Formula, Symmetry, System, expt., Theory, Remark, Defect formation energy [eV]
GeSb2S4, R3m, "neutral O_{i}, 28-atom supercell, referenced to the pure elements", -, rVV10, -, -0.84
TiSiC2, P1, "neutral V_{C} (site 7 of 8), 48-atom supercell, referenced to the pure elements", -, r2SCAN, -, 1.63
VW2NbS8, Pmm2, "neutral vanadium on the tungsten site (site 2 of 2), 24-atom supercell, referenced to the pure elements", -, PBE+D3(BJ), -, -0.01
HfZr2CN2, P3m1, "neutral Hf vacancy, 24-atom cell, from the pure elements", -, PBEsol, -, 5.80
ordered CuGaS1.5Se0.5, C2, "neutral V_{Cu}, 32-atom supercell, referenced to the pure elements", -, PBEsol+D3(BJ), doubtful: it includes the strain energy of another functional's geometry, 0.57
ZrTiInC, P-6m2, "neutral V_{In} (next to 6 In and 6 Zr), 32-atom supercell, referenced to the pure elements", -, PET-MAD-S 1.6 (machine-learned potential), -, 2.53
GaAlN2, P3m1, "neutral Ga vacancy (site 2 of 2), 32-atom cell, from the pure elements", -, PBE, -, 6.89
WC-type NbN, -, "neutral N_{i}, 36-atom supercell, Nb-rich conditions", -, PET-OMAD-S (machine-learned potential), -, 6.28
CaCN2, R-3m, "neutral V_{Ca}, 32-atom supercell, referenced to the pure elements", -, PBE, -, 7.72
ordered W0.25Mo0.75N, P-3m1, "neutral V_{N} (next to 6 Mo), 32-atom supercell, referenced to the pure elements", -, PBE, -, 1.13
InGaZnO4, R3m, "neutral V_{Ga}, 28-atom supercell, referenced to the pure elements", -, PBE, doubtful: it includes the strain energy of another functional's geometry, 8.03
ordered Ga0.5Al0.5P, R3m, "neutral Ga_{Al}, 28-atom supercell, referenced to the pure elements", -, PBEsol, doubtful: it includes the strain energy of another functional's geometry, 0.35
t-Te, -, "neutral V_{Te}, 27-atom supercell, referenced to the pure elements", "Te (P3121): vacancy formation energy 0.8 eV (single crystal, approximate, from quenched-in acceptor concentration attributed to vacancies, quenching)", PBE, doubtful, 1.02
TiMoNi4, F-43m, "neutral V_{Ti}, 24-atom supercell, referenced to the pure elements", -, PBEsol, -, 3.47
ScAlPAs, Pmn21, "neutral Al interstitial, 32-atom cell, from the pure elements", -, LDA, doubtful: it includes the strain energy of another functional's geometry, -0.12
Cd2HgS3, I-4m2, "neutral V_{Hg}, referenced to the elemental phases, 30 atoms per supercell, biaxial ε∥ = +1% in (001)", -, PET-OMat-S (machine-learned potential), -, 2.71
ordered YNi4Ga0.5Al0.5, Cmmm, "neutral C_{i}, 36-atom supercell, referenced to the pure elements", -, PBEsol, -, 1.69
CuGaW2O8, P2, "neutral V_{W} (6-fold site), 24-atom supercell, referenced to the pure elements", -, PBEsol, doubtful, 11.76
Pt6InSb, P4/mmm, "neutral V_{In}, 32-atom supercell, referenced to the pure elements", -, PBE, -, 2.21
alpha-Si3N4, P31c, "neutral N vacancy (site 2 of 4), 28-atom cell, N-rich", -, PET-OMat-S (machine-learned potential), -, 4.85
GaB6As, C2, "neutral B vacancy (site 3 of 12), 32-atom cell, from the pure elements", -, r2SCAN+rVV10, doubtful: it includes the strain energy of another functional's geometry, 2.32
ordered InGa0.5Al0.5O3, R3, "neutral Ga_{In} (site 1 of 2), 40-atom supercell, referenced to the pure elements", -, PBE+D3(BJ), doubtful: it includes the strain energy of another functional's geometry, -0.62
calcite-type ZnCO3, -, "neutral O_{i}, 40-atom supercell, referenced to the pure elements", -, r2SCAN, -, 3.15
Sc8InGaAl2N12, P-1, "neutral V_{Sc} (site 1 of 4), 24-atom supercell, referenced to the pure elements", -, r2SCAN, -, 9.70